Computed values

compound	space group	measured	functional	unit-cell parameter a [Å]	unit-cell edge length c [Å]	crystal density [g/cm3]	average nearest-neighbor distance ⟨dNN⟩ [Å]	mean Al–neighbor distance (4 nearest neighbors) [Å]
wurtzite AlSb	P63mc	AlSb (F-43m): density 4.3 g/cm³	r2SCAN	4.358	7.187	4.179	2.675	2.678